First-principles data

We ran HSE on tetragonal GeS₂ in #122 and found that its calculated direct gap E_g^dir is 3.82 eV. When nickel palladium germanide (NiPdGe₂) in #26 is calculated with r2SCAN, from the Fermi surface, the mean plasma energy ħω_p is 4.86 eV. When IrCuAl₂ intermetallic in #67 is calculated with r²SCAN, the formation enthalpy is -0.72 eV/atom. When Ba₃Cd₂Sn₃ intermetallic in #63 is calculated with r²SCAN, the net magnetic moment μ is 0.00 μ_B/atom.